Computed values

According to r²SCAN+rVV10, the band of the O-H stretch of weakly hydrogen-bonded OH bonded to Si (the higher in wavenumber of 2 such; 2 modes per cell) at the reacting site before the step Hf-O-H* + HfCl4 → Hf-O-HfCl3* + HCl (earlier: HfCl4 binds at O-H and loses Cl as HCl, then H2O replaces the grafted group's Cl with OH, releasing HCl (three times)) on α-cristobalite SiO<sub>2</sub>(101) surface with 4.9 single silanol groups per nm² (1.6 nm² surface cell) has a mean bond length ⟨r⟩ of the stretching bonds of 0.965 Å, a longitudinal Cartesian force constant between the bonded atoms of 48.7 eV/Å² and a H···O hydrogen-bond length of 2.52 Å.
At the rev-vdW-DF2 level, the band of the antisymmetric N-H stretch of weakly hydrogen-bonded NH2 bonded to Hf and Si (the lower in wavenumber of 2 such; one mode per cell) at the reacting site before the step N-HfCl(NH2)2* + NH3 → N-Hf(NH2)3* + HCl (earlier: HfCl4 binds at N-H and loses Cl as HCl, then NH3 replaces the grafted group's Cl with NH2, releasing HCl (twice)) on β-Si3N4(0001) with 6.0 NH2 and 6.0 NH per nm² (1.5 nm² cell) shows a mean bond length ⟨r⟩ of the stretching bonds of 1.025 Å.